CdS (cadmium(II) sulfide) (F-43m), in tension along [111], other stresses relaxed by r²SCAN (remark: this method missed its lab check) → ideal strength in tension (first peak of the true stress vs. strain curve) 10.7 GPa, theoretical strength as a fraction of the modulus of elasticity E 0.157
Sb₂Te₃ (antimony tritelluride) (R-3m), tetradymite structure, in tension along [10-10], other stresses relaxed by rev-vdW-DF2 (remark: the same calculation in r2SCAN+rVV10 missed its lab check; in r2SCAN+rVV10 an instability sets in before the peak) → ideal strength in tension (first peak of the true stress vs. strain curve) 5.73 GPa
Ru (ruthenium metal) (Fm-3m), in tension along [110], other stresses relaxed by GGA-PBEsol (remark: the same calculation in r2SCAN missed its lab check; in r2SCAN an instability sets in before the peak) → ideal strength in tension (first peak of the true stress vs. strain curve) 40.9 GPa